[optB86b-vdW] monoclinic MnCd2I2Cl4 (No. 12) (remark: doubtful: it includes the strain energy of another functional's geometry): formation energy referenced to the P-31m phases of Cd2MnI6 and Cd2MnCl6 = 9.368 meV per atom